Crystal, Symmetry, System, Theory, Remark, Result
BaAgF6 (11-20), "R-3m, #166", 3.8 Å thin film, GGA-PBEsol, -, DOS within ~0.2 eV of EF 0.277 states/eV per atom
FeIr2Rh (1 1 0), "Pmm2, #25", 6.5 Å thin film, HSE, not the ground state, DOS within ~0.2 eV of EF 0.588 states/eV per atom; spin polarization ratio near the Fermi energy -4.73 %; largest atomic spin magnetic moment 3.609 Bohr magnetons
LaPd2GeSb, P4/nmm, "(110) surface, 6.7 Å film", mBEEF, -, DOS within ~0.2 eV of EF 0.749 states/eV per atom
Ir2Si, Pnma, "(100) surface, 10.5 Å film", GGA-PBEsol, -, DOS within ~0.2 eV of EF 0.713 states/eV per atom
La4HfAs5, I4, "(100) surface, 14.1 Å film", GGA-PBEsol, -, DOS within ~0.2 eV of EF 0.254 states/eV per atom
Co3Pd, -, "slab cut parallel to the (0001) plane, around 8 angstroms thick, outermost palladium swapped out for nickel", DFT-LDA, -, DOS within ~0.2 eV of EF 0.831 states/eV per atom; spin polarization ratio near the Fermi energy -62.49 %; largest atomic spin magnetic moment 1.720 Bohr magnetons
fluorite-type PtSn2 (1 1 0), "Fm-3m, #225", 6.8 Å thin film, GGA-PBEsol, -, DOS within ~0.2 eV of EF 0.631 states/eV per atom
Pt2CuGa (1 0 0), "I4/mmm, #139", 7.9 Å thin film, GGA-PBEsol, -, DOS within ~0.2 eV of EF 0.419 states/eV per atom
ZrV2B2 (1 0 0), "I4/mmm, #139", 5.1 Å thin film, PBEsol+SOC, -, DOS within ~0.2 eV of EF 0.845 states/eV per atom; largest atomic spin magnetic moment 0.495 Bohr magnetons; largest orbital moment magnitude on any atom 0.010 Bohr magnetons
Pd2AuCuSn4, P-3m1, "(11-20) surface, 10.3 Å film", DFT-LDA, -, DOS within ~0.2 eV of EF 0.488 states/eV per atom
LaGaAl3, "I4mm, #107", -, r2SCAN+rVV10+SOC, -, DOS within ~0.2 eV of EF 0.494 states/eV per atom
V2W (10-10), "P-3m1, #164", 3.7 Å thin film, DFT-LDA, -, DOS within ~0.2 eV of EF 1.446 states/eV per atom
TiNiP (0 0 1), "Pnma, #62", 3.4 Å thin film, GGA-PBEsol, -, DOS within ~0.2 eV of EF 1.318 states/eV per atom
PtPd5 (0 1 0), "C2/m, #12", 16.5 Å thin film, TM, -, DOS within ~0.2 eV of EF 2.182 states/eV per atom
Zr4FeCu3 (1 1 0), "P4/mmm, #123", 9.0 Å thin film, r²SCAN, -, DOS within ~0.2 eV of EF 0.774 states/eV per atom; spin polarization ratio near the Fermi energy -9.34 %; largest atomic spin magnetic moment 2.091 Bohr magnetons
MgLaNi2Si2 (11-20), "P-3m1, #164", 4.1 Å thin film, r²SCAN, -, DOS within ~0.2 eV of EF 0.750 states/eV per atom
HfNb2Si2, -, "slab cut parallel to the (100) plane, around 10 Å in thickness, indices relative to the ordered structure's axes, outermost Nb exchanged for Zr", HSE, -, DOS within ~0.2 eV of EF 0.440 states/eV per atom
ordered Hf0.5Zr0.5Ga (1 1 0), "I4_1md, #109", 4.1 Å thin film, GGA-PBEsol, -, DOS within ~0.2 eV of EF 1.092 states/eV per atom
Ti4NbRu5 (1 1 0), "P4/mmm, #123", 6.5 Å thin film, r²SCAN, -, DOS within ~0.2 eV of EF 0.727 states/eV per atom
Ti7Cr6, R-3m, "(10-11) surface, 12.3 Å film", DFT-LDA, -, DOS within ~0.2 eV of EF 1.199 states/eV per atom
LaRu2Si2N (1 0 0), "I4/mmm, #139", 10.2 Å thin film, GGA-PBEsol, -, DOS within ~0.2 eV of EF 0.443 states/eV per atom
Cu2HgSiSe2Te2, Fmm2, "(110) surface, 5.9 Å film", GGA-PBEsol, -, DOS within ~0.2 eV of EF 0.438 states/eV per atom
HfTiNb2Ge2, I4mm, "(100) surface, 5.7 Å film", r²SCAN, -, DOS within ~0.2 eV of EF 1.054 states/eV per atom
Ba4PdCuZn2 (11-20), "P-6m2, #187", 8.9 Å thin film, HSE, doubtful, DOS within ~0.2 eV of EF 0.642 states/eV per atom
Ti3Cu2O, P4132, "(001) surface, 8.3 Å film", HSE, -, DOS within ~0.2 eV of EF 0.625 states/eV per atom
ordered Zr0.5Ti0.5N (0 0 1), "I4_1/amd, #141", 10.9 Å thin film, DFT-LDA, -, DOS within ~0.2 eV of EF 0.424 states/eV per atom
EuRu2As2, "I4/mmm, #139", -, r²SCAN, -, DOS within ~0.2 eV of EF 0.594 states/eV per atom; spin polarization ratio near the Fermi energy 50.92 %; largest atomic spin magnetic moment 6.463 Bohr magnetons
V3Te2, "I4/mmm, #139", -, HSE06+D3(BJ), -, DOS within ~0.2 eV of EF 0.556 states/eV per atom
Sc4RhGa3 (1 1 0), "P4/mmm, #123", 4.7 Å thin film, HSEsol, -, DOS within ~0.2 eV of EF 0.750 states/eV per atom
Pt3Pd2Zn4, "P-3m1, #164", -, HISS, -, DOS within ~0.2 eV of EF 0.203 states/eV per atom
Y5GaAl4, P4/mmm, "(110) surface, 7.5 Å film", r²SCAN, -, DOS within ~0.2 eV of EF 0.919 states/eV per atom
Ni2Si, P4/nmm, -, r²SCAN, -, DOS within ~0.2 eV of EF 0.205 states/eV per atom